Calculated properties

| formula | symmetry | system | method | result | experiment |
|---|---|---|---|---|---|
| perovskite YTiO3 | Pnma | - | r²SCAN | formation energy from the elements -3.54 eV atom⁻¹ | - |
| lanthanum dititanate | P21 | single point on the r2SCAN geometry | r2SCANh | computed minimum direct energy gap 4.21 eV | optical gap 4.0 eV |